amorphous SiO$_{2}$ with 4.1 OH/nm², reaction O-H* + Hf(NMe2)4 → O-Hf(NMe2)3* + HNMe2 (Hf(NMe2)4 = tetrakis(dimethylamido)hafnium) at a full inhibitor layer of butanoic acid (bound by nPrCOOH + OH* → C4H7O2* + H2O; 3.4 per nm²), surface cell area 1.45 nm² by r2SCAN+rVV10 (remark: an unconfirmed saddle; one patch of a glass that a learned potential made; the slab has a lower form) → partial charge of the reacting O atom at the transition state from Bader analysis -1.52 e, partial charge of the reacting H atom at the transition state from Bader analysis 0.62 e, partial charge of the reacting Hf atom at the transition state from Bader analysis 2.47 e, partial charge of the reacting N atom at the transition state from Bader analysis -1.22 e